formula	space group	theory	ΔH_f [eV atom⁻¹]
NaYPd6B	F-43m	r²SCAN	-0.61